First-principles data

We ran DFT-PBEsol on CuRh (space group P-3m1) and found that its phonon-limited resistivity at 300 K is 10.3 μΩ cm.
When tetragonal ordered Mg0.5Zn0.5S (space group P-4m2, No. 115) is calculated with GW (G₀W₀@PBEsol), the theoretical band gap is 3.91 eV.